Q: What does optB88-vdW//rev-vdW-DF2 give for the reaction C2* → 2 C* on Mo(110) precovered with 10.7 O per nm² (1.12 nm² of surface per periodic cell) (remark: the same calculation in rev-vdW-DF2 missed its lab check on clean surfaces' barriers; the layer has a lower arrangement that the search missed; the layer rearranges into a higher form than its reference, and a lower one may exist)?
A: The reverse barrier referenced to the products adsorbed separately is 2.19 eV and the transition-state energy relative to that on the clean surface, both referenced to the gas phase is 1.03 eV.

Q: What does r²SCAN+rVV10//rev-vdW-DF2 give for the reaction NH3* → NH2* + H* on Ru(0001) precovered with 5.9 NH per nm² (1.02 nm² cell) (remark: the same calculation in rev-vdW-DF2 missed its lab check on clean surfaces' barriers; the layer rearranges into a lower form than its reference)?
A: The reverse barrier referenced to the products adsorbed separately is 1.40 eV.